With r²SCAN+rVV10, we obtain for the (001) surface of yttrium ruthenium germanide (YRu2Ge2) (space group I4/mmm) (different surface termination) a surface formation energy of 1.61 J/m2.